First-principles data

CdIn2O4 (#141), point defect Al_In, 1 in 8
functional: PBE0@PBE
computed widest band gap in the vicinity of the Fermi level: 3.075 eV
computed energy gap between occupied and unoccupied states: 3.075 eV

Ga4Al2P5N (#5)
functional: rev-vdW-DF2
computed widest band gap in the vicinity of the Fermi level: 0.932 eV
computed energy gap between occupied and unoccupied states: 0.932 eV

B6P5As (#8), point defect Si_P (site 5 of 5), 6.67% Si
functional: r2SCAN
computed widest band gap in the vicinity of the Fermi level: 1.225 eV
computed energy gap between occupied and unoccupied states: 0.000 eV

Ba2HfZrO6 (#225), point defect Cs_Ba, 1 in 8
functional: PBE
computed widest band gap in the vicinity of the Fermi level: 3.374 eV
computed energy gap between occupied and unoccupied states: 0.000 eV